DFT results

Task: estimate the PBEsol result for Sr3Ag2Cd2P4 in P-3m1.
Answer: mean atomic volume 22.8 Å³/atom

Q: What does PET-MAD-S 1.6+D3(BJ) (machine-learned potential) give for RbMg4PAs2 in P4/mmm (remark: without LO-TO splitting)?
A: The maximum zone-center phonon frequency (no LO-TO splitting) is 329 cm⁻¹.

Q: What does r²SCAN+rVV10 give for ZnNi2Pt in I-4m2?
A: The DOS within ~0.2 eV of EF is 0.751 states/eV per atom, the average band velocity magnitude at EF is 3.075 10⁵ m/s, the spin polarization near the Fermi level is -65.39 % and the largest on-site spin moment is 0.847 Bohr magnetons.

Q: What does PBEsol give for Al3NiW2 in R-3m (under uniaxial strain of -4.5% in the [0001] direction)?
A: The lowest optical-branch frequency at the BZ center (negative for an imaginary mode) is 119.2 cm⁻¹.

Task: estimate the PET-OMat-S (machine-learned potential) result for PdNi2Ti2 in C2/m.
Answer: mean atomic volume 13.7 Å³/atom

Q: What does AM05 give for Ag8Ni in I4/mmm?
A: The mean atomic volume is 15.9 Å³/atom.

Q: What does LDA give for Sr3FeCu2O6 in C2/m?
A: The total magnetic moment per atom is 0.28 Bohr magnetons per atom.

Q: What does optPBE-vdW give for NbMg4PN6 in Cm?
A: The harmonic mean of the directional hole effective masses is 1.669 m_e.